When the aqueous cleavage of the Si-N bond of Si(NH₂)F₂-N(SiH₃)₂ (a cluster model of silicon nitride) by the HO₂⁻ anion with its O-O bond intact (with 3 extra explicit water molecules and 1 M etchant, via an associative route other than the lowest route identified) is calculated with ωB97M-V/C-PCM//B3LYP-D4 (remark: this method missed its lab check; rough, as a constrained structure stands in for a saddle; ωB97M-V's Si-N barriers are far below those from measured etch rates), the activation free energy at 25 °C (largest rise from the reactants or any earlier minimum) is 56.9 kJ mol⁻¹.